First-principles data

| Formula | Space group | Functional | Result |
|---|---|---|---|
| RbKMnS3 | P-1 | r2SCAN+rVV10 shifted to the HSE06 gap | refractive index extrapolated to infinite wavelength 2.32; clamped-ion dielectric permittivity ε(∞) 5.38; real part of the complex refractive index at 589 nm 2.40; long-wavelength Δn 0.495; birefringence at a wavelength of 589 nm 1.325; photon energy at which the direct absorption coefficient reaches 1 μm⁻¹ 1.27 eV |
| VI₂Br | Amm2, #38 | r2SCAN+U+rVV10 shifted to the HSE06 gap | refractive index extrapolated to infinite wavelength 2.29; clamped-ion dielectric permittivity ε(∞) 5.27; real part of the complex refractive index at 589 nm 2.59; long-wavelength Δn 0.118; birefringence at a wavelength of 589 nm 1.160; photon energy at which the direct absorption coefficient reaches 1 μm⁻¹ 1.83 eV |
| CsRb₂Ca₂Br₇ | I4/mmm, #139 | r2SCAN+rVV10 shifted to the HSE06 gap | refractive index extrapolated to infinite wavelength 1.69; clamped-ion dielectric permittivity ε(∞) 2.85; real part of the complex refractive index at 589 nm 1.72; long-wavelength Δn 0.004; birefringence at a wavelength of 589 nm 0.004; reciprocal dispersive power 35 |
| USnS₄ | C2/m, #12 | r2SCAN+rVV10 shifted to the HSE06 gap | refractive index extrapolated to infinite wavelength 3.23; clamped-ion dielectric permittivity ε(∞) 10.5; real part of the complex refractive index at 589 nm 3.55; long-wavelength Δn 1.161; birefringence at a wavelength of 589 nm 1.141; photon energy at which the direct absorption coefficient reaches 1 μm⁻¹ 1.16 eV |
| BeB₂H₆ | Ibam, #72 | r2SCAN+rVV10 shifted to the HSE06 gap | refractive index extrapolated to infinite wavelength 1.69; clamped-ion dielectric permittivity ε(∞) 2.84; real part of the complex refractive index at 589 nm 1.71; long-wavelength Δn 0.140; birefringence at a wavelength of 589 nm 0.152; reciprocal dispersive power 42 |
| K₂NaSb | P6₃/mmc, #194 | r2SCAN+rVV10 shifted to the HSE06 gap | refractive index extrapolated to infinite wavelength 2.53; clamped-ion dielectric permittivity ε(∞) 6.42; real part of the complex refractive index at 589 nm 3.37; long-wavelength Δn 0.052; birefringence at a wavelength of 589 nm 0.021; photon energy at which the direct absorption coefficient reaches 1 μm⁻¹ 1.17 eV |
| C₂₂H₃₂Na₂O₁₆ | P-1, #2 | r2SCAN+rVV10 shifted to the HSE06 gap | refractive index extrapolated to infinite wavelength 1.67; clamped-ion dielectric permittivity ε(∞) 2.78; real part of the complex refractive index at 589 nm 1.70; long-wavelength Δn 0.190; birefringence at a wavelength of 589 nm 0.213; reciprocal dispersive power 24 |
| C₇H₁₂O₁₀PbS | P-1, #2 | r2SCAN+rVV10 shifted to the HSE06 gap | refractive index extrapolated to infinite wavelength 1.76; clamped-ion dielectric permittivity ε(∞) 3.11; real part of the complex refractive index at 589 nm 1.80; long-wavelength Δn 0.287; birefringence at a wavelength of 589 nm 0.333; reciprocal dispersive power 24 |
| C₁₀H₅F₅Fe | P2₁/m, #11 | r2SCAN+rVV10 shifted to the HSE06 gap | refractive index extrapolated to infinite wavelength 1.72; clamped-ion dielectric permittivity ε(∞) 2.96; real part of the complex refractive index at 589 nm 1.75; long-wavelength Δn 0.151; birefringence at a wavelength of 589 nm 0.181; reciprocal dispersive power 37 |
| RbCr(SO₄)₂ | P-3, #147 | r2SCAN+U shifted to the HSE06 gap | refractive index extrapolated to infinite wavelength 1.65; clamped-ion dielectric permittivity ε(∞) 2.71; real part of the complex refractive index at 589 nm 1.67; long-wavelength Δn 0.003; birefringence at a wavelength of 589 nm 0.003; reciprocal dispersive power 48 |
| SrCaZnP₂ | Cmc2₁, #36 | r2SCAN shifted to the HSE06 gap | refractive index extrapolated to infinite wavelength 2.86; clamped-ion dielectric permittivity ε(∞) 8.16; real part of the complex refractive index at 589 nm 3.29; long-wavelength Δn 0.007; birefringence at a wavelength of 589 nm 0.117; photon energy at which the direct absorption coefficient reaches 1 μm⁻¹ 1.88 eV |
| Li₂Ni₅O₁₀ | C2/m, #12 | r2SCAN+U shifted to the HSE06 gap | refractive index extrapolated to infinite wavelength 2.56; clamped-ion dielectric permittivity ε(∞) 6.53; real part of the complex refractive index at 589 nm 2.82; long-wavelength Δn 0.547; birefringence at a wavelength of 589 nm 0.682; photon energy at which the direct absorption coefficient reaches 1 μm⁻¹ 2.42 eV |